First-principles data

[DFT (r2SCAN)] SbGa4PAs4 (R3m, #160), under 2 GPa pressure: density of electronic states g(E) within roughly 0.2 eV on either side of the Fermi level = 0.328 states/eV per atom